Computed values

1. RbCuMnTe2 (I-4m2), +2.4% uniaxial strain along [001], other dimensions held: MACE-MPA-0 (machine-learned potential) energy relative to the unstrained structure 1.725 meV/atom, uniaxial normal stress (compression negative) 0.776 GPa
2. ScCu7O12 (#204), (110) in-plane biaxial strain of +1.5%: SevenNet-l3i5 (machine-learned potential) energy relative to the unstrained structure 3.191 meV/atom, mean biaxial stress (tension positive) 3.480 GPa
3. Sr2MgPd4Sb3 (#115), (100) in-plane biaxial strain of +1.2%: r2SCAN (remark: doubtful) energy relative to the unstrained structure 2.965 meV/atom
4. A15 V3Co, under uniaxial strain of +2% in the [110] direction: PET-OMat-S (machine-learned potential) energy relative to the unstrained structure 3.423 meV/atom, uniaxial normal stress (compression negative) 4.404 GPa
5. β-BBO (BBO), under uniaxial strain of -2% in the [0001] direction: r2SCAN energy relative to the unstrained structure 0.876 meV/atom, uniaxial normal stress (compression negative) -1.046 GPa
6. ordered Sn0.5Ge0.5Se (#12), under uniaxial strain of -1% in the [0001] direction: TM energy relative to the unstrained structure 0.382 meV/atom, uniaxial normal stress (compression negative) -0.584 GPa
7. Hf2TiVO8 (#25), +1.6% uniaxial deformation along [010], cell otherwise fixed: PET-OMat-S (machine-learned potential) energy relative to the unstrained structure 3.109 meV/atom, uniaxial normal stress (compression negative) 4.738 GPa
8. Zr4Pd5In (#123), under uniaxial strain of +1% in the [110] direction: MACE-MPA-0 (machine-learned potential) energy relative to the unstrained structure 0.395 meV/atom, uniaxial normal stress (compression negative) 0.668 GPa
9. Au4Zn2Al (I4/mmm), +2.4% biaxial strain in the (001) plane, other dimensions held: PBEsol (remark: doubtful) energy relative to the unstrained structure 14.80 meV/atom
10. Ag3TeSe4 (#65), under uniaxial strain of -0.5% in the [001] direction: PBEsol energy relative to the unstrained structure 0.086 meV/atom, uniaxial normal stress (compression negative) -0.263 GPa
11. Hg4ZnSe4Te (#44), (001) in-plane biaxial strain of -2%: Stillinger-Weber (force field) energy relative to the unstrained structure 4.436 meV/atom, mean biaxial stress (tension positive) -1.282 GPa
12. LaCo2B2 (#139), under uniaxial strain of +1.5% in the [001] direction: PET-MAD-S 1.6 (machine-learned potential) energy relative to the unstrained structure 1.678 meV/atom, uniaxial normal stress (compression negative) 2.781 GPa
13. ordered GaTe0.5S0.5 (#160), under uniaxial strain of -3% in the [1-100] direction: rev-vdW-DF2 energy relative to the unstrained structure 5.555 meV/atom, uniaxial normal stress (compression negative) -2.207 GPa
14. alpha-nitrogen (N), shear strain of +2.25% between the [001] and [110] directions: rev-vdW-DF2 energy relative to the unstrained structure 0.086 meV/atom, τ_shear 0.047 GPa
15. B-tantalum pentoxide (#15), under uniaxial strain of -4.5% in the [100] direction: PBEsol energy relative to the unstrained structure 20.63 meV/atom, uniaxial normal stress (compression negative) -11.96 GPa
16. Hf2Pt2Co2ZnGa (#115), under uniaxial strain of +2.25% in the [110] direction: MACE-MPA-0 (machine-learned potential) energy relative to the unstrained structure -3.721 meV/atom, uniaxial normal stress (compression negative) -2.580 GPa
17. cubic barium titanate (#221), shear strain of +4.5% between the [001] and [110] directions: r2SCAN energy relative to the unstrained structure 10.72 meV/atom, τ_shear 5.967 GPa
18. LaYSbBi (R3m), +1% uniaxial strain along [11-20]: PET-MAD-S 1.6 (machine-learned potential) energy relative to the unstrained structure 0.476 meV/atom, uniaxial normal stress (compression negative) 0.492 GPa
19. palladium sulfide (PdS) (#194), (0001) in-plane biaxial strain of +2%: MACE-MPA-0 (machine-learned potential) energy relative to the unstrained structure 3.557 meV/atom, mean biaxial stress (tension positive) 1.941 GPa
20. tetragonal calcium titanate perovskite, under uniaxial strain of +1.6% in the [100] direction: PET-OMAD-S (machine-learned potential) energy relative to the unstrained structure 2.034 meV/atom, uniaxial normal stress (compression negative) 3.653 GPa
21. zinc orthovanadate (Zn3V2O8) (#166), (0001) in-plane biaxial strain of -2%: r2SCAN energy relative to the unstrained structure 6.285 meV/atom, mean biaxial stress (tension positive) -4.682 GPa
22. silica (SiO2) (#9), +1.5% biaxial (001) strain at constant perpendicular cell length: non-SCC DFTB (tight binding) energy relative to the unstrained structure 1.579 meV/atom, mean biaxial stress (tension positive) 1.165 GPa
23. Ti2Fe3Al (P4/mmm), +1% uniaxial strain along [001]: EAM (force field) energy relative to the unstrained structure 0.169 meV/atom, uniaxial normal stress (compression negative) 0.369 GPa
24. Ge7S2SeTe4 (R3m), +1.6% biaxial strain in the (0001) plane, other dimensions held: SevenNet-l3i5 (machine-learned potential) energy relative to the unstrained structure 4.026 meV/atom, mean biaxial stress (tension positive) 1.513 GPa